Task: estimate the r2SCAN result for AsN2SZr4 (P-6m2).
Answer: 11 component of the elastic stiffness tensor in Voigt notation 278 GPa, 12 component of the elastic stiffness tensor in Voigt notation 112 GPa, 13 component of the elastic stiffness tensor in Voigt notation 129 GPa, 33 component of the elastic stiffness tensor in Voigt notation 316 GPa and 44 component of the elastic stiffness tensor in Voigt notation 135 GPa

Q: What does r2SCAN give for Pb2YTaO6 (C2/m)?
A: The E_form is -2.58 eV atom⁻¹.